Calculated properties

[EAM (force field)] TaMoNiAl in F-43m: speed of sound (longitudinal, polycrystalline) = 4.084 km/s, transverse elastic wave velocity in the polycrystal = 1.792 km/s, θD from elastic constants = 240.7 K